| Formula | Case | Method | Remark | Magnitude of the doping-induced change in the vacuum-level step [eV] |
|---|---|---|---|---|
| free-standing ($\bar{1}$11) slab of monoclinic (P21/c) ZrO$_{2}$ with 6 cation layers | with 2 H2O taken up on each face, doped with 2 N for O and 1 O vacancy per 44 Å² cell, dopants in the middle layers | r2SCAN on r2SCAN+rVV10 geometries | not checked against measurements; sensitive to the arrangement of H | 0.23 |